Computed values

GGA-PBEsol predicts that the Cl(O) defect in rhombohedral Ba2SrRuO6 in R-3 (1 out of 24) (remark: not the ground state) has a density of states within about 0.4 eV of the Fermi energy of 0.372 states/eV per atom, a degree of spin polarisation around E_F of 76.23 %, a cell spin magnetic moment of 8.995 μ_B and a largest local magnetic moment (spin contribution) of 1.270 μ_B.
HSE12s predicts that monoclinic IrRh2Co4 in C2/m has a density of states within about 0.4 eV of the Fermi energy of 0.373 states/eV per atom, a degree of spin polarisation around E_F of -35.50 % and a largest local magnetic moment (spin contribution) of 2.499 μ_B.
r2SCAN meta-GGA predicts that the V(N)⁰ defect in monoclinic Zr6C3N2 in C2/m (33 atoms per supercell) has a density of states within about 0.4 eV of the Fermi energy of 0.296 states/eV per atom.
r²SCAN+rVV10 predicts that Bi substituting for Ta in TaCo2Al in Fm-3m (1 in 8) has a density of states within about 0.4 eV of the Fermi energy of 0.225 states/eV per atom, a degree of spin polarisation around E_F of 95.88 %, a cell spin magnetic moment of 16 μ_B and a largest local magnetic moment (spin contribution) of 1.237 μ_B.
r2SCAN meta-GGA predicts that a neutral Ni-on-Sc antisite in ScIr2NiB in P4/mmm (30-atom cell) (remark: doubtful) has a density of states within about 0.4 eV of the Fermi energy of 0.465 states/eV per atom and a degree of spin polarisation around E_F of -16.54 %.
DFT-LDA gives monoclinic HfSn2S2TeSe3 in Cm a density of states within about 0.4 eV of the Fermi energy of 0.269 states/eV per atom.
GFN1-xTB (tight binding) predicts that the Si(C)⁰ defect (site 2 of 8) in monoclinic TaSi7C8 in Cm (32 atoms per supercell) has a density of states within about 0.4 eV of the Fermi energy of 0.133 states/eV per atom.
GGA-PBEsol predicts that the Rb(Ba) defect in tetragonal Ba2MnO4 in I4/mmm (1 out of 10) (remark: not the ground state) has a density of states within about 0.4 eV of the Fermi energy of 0.325 states/eV per atom, a degree of spin polarisation around E_F of 90.52 %, a cell spin magnetic moment of 14 μ_B and a largest local magnetic moment (spin contribution) of 2.317 μ_B.
GGA-PBEsol predicts that the Cu(S)⁰ defect (next to 3 Cr and 1 Cu) in cubic CuGaCr4S8 in F-43m (28 atoms per supercell) (remark: not the ground state) has a density of states within about 0.4 eV of the Fermi energy of 0.251 states/eV per atom, a degree of spin polarisation around E_F of -35.09 %, a cell spin magnetic moment of 23.05 μ_B and a largest local magnetic moment (spin contribution) of 2.669 μ_B.
r²SCAN+SOC predicts that the Ca(La) defect in anti-ThCr2Si2-type La2BiO2 (1 out of 10) has a density of states within about 0.4 eV of the Fermi energy of 0.170 states/eV per atom.
GGA-PBEsol gives the V(Al)⁰ defect (next to 6 Al, 1 Ir and 6 Pd) in rhombohedral IrPd3Al4 in R3 (32 atoms per supercell) a density of states within about 0.4 eV of the Fermi energy of 0.403 states/eV per atom.
r2SCAN meta-GGA gives the V(Pd)⁰ defect in tetragonal MnPd2Au in P4/mmm (32 atoms per supercell) a density of states within about 0.4 eV of the Fermi energy of 0.373 states/eV per atom, a degree of spin polarisation around E_F of -7.17 %, a cell spin magnetic moment of 36.47 μ_B and a largest local magnetic moment (spin contribution) of 4.342 μ_B.
BEEF-vdW gives rhombohedral Rh3S8 in R-3 a density of states within about 0.4 eV of the Fermi energy of 0.346 states/eV per atom.
r2SCAN meta-GGA predicts that hexagonal La2Ni2SbP in P-6m2 has a density of states within about 0.4 eV of the Fermi energy of 0.522 states/eV per atom.
r²SCAN-L predicts that the Ge(Al) defect (next to 6 Al, 2 Nb, 2 Ti and 2 W) in tetragonal TiNbWAl5 in P4/mmm (1 out of 20) has a density of states within about 0.4 eV of the Fermi energy of 0.567 states/eV per atom.
r2SCAN meta-GGA predicts that the Au(Mg) defect (site 3 of 3) in tetragonal Mg9In4 in I4/m (1 out of 27) has a density of states within about 0.4 eV of the Fermi energy of 0.357 states/eV per atom.
GGA-PBEsol gives the K(Sr) defect in monoclinic Ba2SrTaO6 in P2_1/c (1 out of 4) a density of states within about 0.4 eV of the Fermi energy of 1.049 states/eV per atom.
vdW-DF-cx predicts that tetragonal Ti4NiCu in P4/mmm has a density of states within about 0.4 eV of the Fermi energy of 0.795 states/eV per atom.
SCAN+rVV10 predicts that the V(Mg)⁰ defect (site 1 of 2) in rhombohedral Mg4Ta3TiN8 in R-3m (32 atoms per supercell) has a density of states within about 0.4 eV of the Fermi energy of 0.231 states/eV per atom.
r²SCAN+SOC predicts that tetragonal HfPt5Al in P4/mmm has a density of states within about 0.4 eV of the Fermi energy of 0.349 states/eV per atom.
r2SCAN meta-GGA gives the Ti(Zr) defect (site 2 of 3) in trigonal HfZrC2 in P3m1 (1 out of 9) a density of states within about 0.4 eV of the Fermi energy of 0.132 states/eV per atom.
r²SCAN+SOC gives the H(i)⁰ defect in tetragonal La2Pt2Au in P4/mbm (30 atoms per supercell) a density of states within about 0.4 eV of the Fermi energy of 0.491 states/eV per atom.
MS-PBEl gives the Ca(Ba) defect (next to 12 Ag and 6 Au) in orthorhombic Ba2Au5Ag5 in Pmmm (1 out of 4) a density of states within about 0.4 eV of the Fermi energy of 0.364 states/eV per atom.
GGA-PBEsol gives a neutral Sn vacancy (site 5 of 5) in Sn5C3Ge2 in P3m1 (30-atom cell) a density of states within about 0.4 eV of the Fermi energy of 0.196 states/eV per atom.